Crystal & Space group & System & Theory & Ionization potential [eV] \\
\hline
orthorhombic lead oxide Pb2O3(0 0 1) slab & Pnma, #62 & 8.8 Å thick film & r2SCAN+rVV10 & 5.29 \\
BRbS2 & - & (11-20)-oriented film, t ≈ 8 Å, outermost Rb atoms replaced with Cs & sX-LDA & 4.46 \\
orthorhombic Al2In3N2P3(1 0 0) slab & Imm2, #44 & 7.5 Å thick film & PBEsol & 5.04 \\
CdZn3Se2Te2 & Cm & (010) surface, 8.4 Å film & HISS & 6.38 \\